First-principles data

* Re–Os pair (neutral atoms, isolated), zero of energy at infinitely separated atoms, lowest electronic state obtained: scalar-relativistic r2SCAN (remark: not checked against measurements) interaction energy at a separation of 0.45 Å 7506.0 eV, interaction energy at a separation of 0.5 Å 5277.9 eV, interaction energy at a separation of 0.6 Å 2660.9 eV, interaction energy at a separation of 0.7 Å 1447.2 eV, interaction energy at a separation of 0.8 Å 821.7 eV, interaction energy at a separation of 0.9 Å 478.4 eV